DFT results

Task: estimate the DFT (r2SCAN) result for tetragonal Al₂TeS₄ (space group I4/m).
Answer: electronic permittivity 6.20, ionic permittivity 9.36, refractive index 2.49, birefringence 0.543, reflectance below the gap 0.182 and electronic polarisability 25.4 Å³ per formula unit

Q: What does r2SCAN+rVV10 and r2SCAN give for tetragonal AgZn₂InTe₄ (space group I4̄2m) (remark: signs depend on the cell's orientation)?
A: The piezoelectric strain coefficient (d14) is 0.2 pC/N and the piezoelectric strain coefficient (d36) is 0.1 pC/N.

Q: What does r2SCAN + spin-orbit coupling give for electrons in Mg2SnF6 (space group P-31m)?
A: The highest power factor over relaxation time (300 K) is 15 ×10¹⁰ W/(m K² s), the highest power factor over relaxation time (600 K) is 35 ×10¹⁰ W/(m K² s) and the highest power factor over relaxation time (900 K) is 48 ×10¹⁰ W/(m K² s).

Task: estimate the DFT (r2SCAN) result for GaAl3P4 (space group P-43m).
Answer: volume 20.5 Å³ per atom

Q: What does r2SCAN + spin-orbit coupling give for holes in BaGeSi3O9 (space group P-6c2)?
A: The highest power factor over relaxation time (300 K) is 12 ×10¹⁰ W/(m K² s), the highest power factor over relaxation time (600 K) is 24 ×10¹⁰ W/(m K² s) and the highest power factor over relaxation time (900 K) is 29 ×10¹⁰ W/(m K² s).

Task: estimate the r2SCAN+rVV10 result for hexagonal KZnAs (space group P6₃/mmc) (calculated at 600 K).
Answer: median speed (heat carriers along the worst direction) 1.6 km/s and median lifetime (heat carriers along the worst direction) 4.6 ps

Task: estimate the DFT (r2SCAN) result for monoclinic SmZrF₇ (space group P2₁/c).
Answer: rms displacement along one axis at 298 K (Sm) 0.077 Å, rms displacement along one axis at 298 K (Zr) 0.078 Å and rms displacement along one axis at 298 K (F) 0.131 Å

Task: estimate the HSE06 + spin-orbit coupling result for electrons as charge carriers in orthorhombic Ag₃TaSe₂S₂ (space group Cmm2).
Answer: Seebeck coefficient at 300 K (doping 1e+18 per cm³) -589 μV/K, Seebeck coefficient at 300 K (doping 1e+19 per cm³) -395 μV/K, Seebeck coefficient at 300 K (doping 1e+20 per cm³) -226 μV/K and Seebeck coefficient at 300 K (doping 1e+21 per cm³) -79 μV/K